Computed values

PBEsol run on Ba3TiFe2O9 in P-3m1, Zn substituting for Fe (site 3 of 3), 1 in 4 finished: a = 5.621 Å, unit cell dimension c = 13.67 Å, average distance from the impurity site to the 6 nearest atoms = 2.081 Å, relative variation of the volume per atom = 1.216 %
r²SCAN run on orthorhombic titanium orthosilicate in Cmmm, No. 65 finished: a = 6.223 Å, b-axis lattice constant = 6.292 Å, unit cell dimension c = 2.794 Å, volumetric mass density = 4.249 g cm⁻³, avg. NN distance r_NN = 1.822 Å, shortest interatomic distance = 1.799 Å
HSE06 run on Y6NiI10 in P-1, Te substituting for I (site 2 of 5), 10% Te finished: a = 7.624 Å, b-axis lattice constant = 9.584 Å, unit cell dimension c = 9.716 Å, average distance from the impurity site to the 3 nearest atoms = 3.009 Å, relative variation of the volume per atom = -0.554 %
r²SCAN run on hexagonal Ge1 Pt1 Zr1 in P6_3mc, No. 186 finished: a = 4.298 Å, unit cell dimension c = 6.747 Å, volumetric mass density = 11.04 g cm⁻³, avg. NN distance r_NN = 2.628 Å, shortest interatomic distance = 2.578 Å
r²SCAN run on cubic yttrium hexaboride in Pm-3m, No. 221, Sn_Y, sublattice concentration 1/8 finished: a = 4.101 Å, average distance from the impurity site to the 24 nearest atoms = 3.025 Å, relative variation of the volume per atom = 0.921 %
r²SCAN run on Ga6NP3As2 in P1 finished: a = 3.803 Å, b-axis lattice constant = 6.596 Å, unit cell dimension c = 10.03 Å
r²SCAN run on monoclinic Cd4 Hg3 S5 Se2 in Cm, No. 8, I_Se (next to 3 Cd and 1 Hg), sublattice concentration 1/6 finished: a = 7.367 Å, b-axis lattice constant = 4.252 Å, unit cell dimension c = 24.43 Å, average distance from the impurity site to the 4 nearest atoms = 3.049 Å, relative variation of the volume per atom = 2.167 %
r²SCAN run on monoclinic Al6 P5 Sb1 in C2, No. 5 finished: a = 12.49 Å, b-axis lattice constant = 5.586 Å, unit cell dimension c = 7.913 Å
r2SCAN+rVV10 run on alpha-SnO in P4/nmm, Tl substituting for Sn, 1 in 16 finished: a = 3.784 Å, unit cell dimension c = 4.770 Å, average distance from the impurity site to the 4 nearest atoms = 2.551 Å, relative variation of the volume per atom = -0.328 %
r2SCAN+D3(BJ) run on cinnabar-type mercury selenide, Si_Se, 8.33% Si substitution finished: a = 4.286 Å, unit cell dimension c = 9.675 Å, average distance from the impurity site to the 2 nearest atoms = 2.462 Å, relative variation of the volume per atom = -1.969 %
r²SCAN run on rock-salt HfN in Fm-3m, Pd substituting for Hf, 1 in 16 finished: a = 4.542 Å, average distance from the impurity site to the 6 nearest atoms = 2.436 Å, relative variation of the volume per atom = 1.122 %
r²SCAN run on WRu3Si2 in P4/mmm, Ge substituting for Si, 12.5% Ge finished: a = 2.876 Å, unit cell dimension c = 9.572 Å, average distance from the impurity site to the 8 nearest atoms = 2.524 Å, relative variation of the volume per atom = 0.884 %